- Co2Nb3TiSi4 in C2, No. 5: PET-OMat-S (machine-learned potential) atomic volume 14.2 Å3/atom